Calculated properties

WMoSSe3 [Pmn2_1, orthorhombic], Fe_{Mo} center, 1 in 4 / r²SCAN+rVV10 / cell spin magnetic moment: 2.003 Bohr magnetons / largest atomic spin magnetic moment: 2.739 Bohr magnetons
Li2MnV3O8 [R3, rhombohedral], Vac_{Li}[0] center (6-fold site), 28-atom cell / PBEsol / cell spin magnetic moment: 15 Bohr magnetons / largest atomic spin magnetic moment: 4.208 Bohr magnetons
MgScGaO4 [Imma, orthorhombic], V_{Ga}[0] center, 28-atom cell / LDA / cell spin magnetic moment: 3 Bohr magnetons / largest atomic spin magnetic moment: 0.285 Bohr magnetons
HfZrTi2O8 [P2, monoclinic], Cu_{i}[0] center, 36-atom cell / PBEsol+U (remark: doubtful) / cell spin magnetic moment: 0.005 Bohr magnetons / largest atomic spin magnetic moment: 0.002 Bohr magnetons